DFT results

According to hybrid DFT (HSE06), PaH2Cl2 (R-3m) has a computed smallest valence-to-conduction band separation at the same k-point of 1.01 eV.

According to r2SCAN+rVV10, In2GaF5 (I4mm) has a computed smallest valence-to-conduction band separation at the same k-point of 2.90 eV.

According to hybrid DFT (HSE06), Pa2O5H2 (Cmmm) has a computed smallest valence-to-conduction band separation at the same k-point of 4.33 eV, a computed band gap with SOC of 3.85 eV and a computed spin-orbit-corrected direct band-gap energy of 3.91 eV.

According to hybrid DFT (HSE06), LaCuSe2 (P2/m) has a computed smallest valence-to-conduction band separation at the same k-point of 2.03 eV and a computed band gap with SOC of 1.79 eV.

At the hybrid DFT (HSE06) level, Cs2MgU2S6 (C2/m) shows a computed smallest valence-to-conduction band separation at the same k-point of 2.32 eV.

According to hybrid DFT (HSE06), CsRhTeO6 (P312) has a computed smallest valence-to-conduction band separation at the same k-point of 1.87 eV.

According to hybrid DFT (HSE06), BaCa2O3 (P-3m1) has a computed smallest valence-to-conduction band separation at the same k-point of 4.08 eV and a computed band gap with SOC of 3.85 eV.

At the hybrid DFT (HSE06) level, C10H16Cu3N10Zn (P-1) shows a computed smallest valence-to-conduction band separation at the same k-point of 3.75 eV.

According to hybrid DFT (HSE06), BaSrMnO4 (I4mm) has a computed smallest valence-to-conduction band separation at the same k-point of 2.04 eV.

According to r2SCAN+rVV10, LaPrGeCl2 (P3m1) (remark: 4f levels left out) has a computed smallest valence-to-conduction band separation at the same k-point of 0.65 eV.

According to hybrid DFT (HSE06), K4BaU3O12 (Im-3m) has a computed smallest valence-to-conduction band separation at the same k-point of 3.91 eV, a computed band gap with SOC of 3.17 eV and a computed spin-orbit-corrected direct band-gap energy of 3.17 eV.

According to hybrid DFT (HSE06), HgIn2SnI4 (C2/m) has a computed smallest valence-to-conduction band separation at the same k-point of 1.51 eV, a computed band gap with SOC of 1.15 eV and a computed spin-orbit-corrected direct band-gap energy of 1.39 eV.

At the hybrid DFT (HSE06) level, C14H28CoN2O12 (P-1) shows a computed smallest valence-to-conduction band separation at the same k-point of 4.15 eV.

According to hybrid DFT (HSE06), Sc2RhPuO8 (Cmmm) has a computed smallest valence-to-conduction band separation at the same k-point of 1.69 eV.

At the GW (G0W0@r2SCAN) level, K2Sn2O3 (I213) shows a computed smallest valence-to-conduction band separation at the same k-point of 2.66 eV, a VBM quasiparticle weight Z of 0.78, a QP renormalization factor Z_CBM of 0.80, a computed band gap with SOC of 2.50 eV and a computed spin-orbit-corrected direct band-gap energy of 2.53 eV.

According to hybrid DFT (HSE06), bismuth magnesium titanate (Bi2MgTiO6) (P4mm) has a computed smallest valence-to-conduction band separation at the same k-point of 3.39 eV, a computed band gap with SOC of 2.02 eV and a computed spin-orbit-corrected direct band-gap energy of 2.93 eV.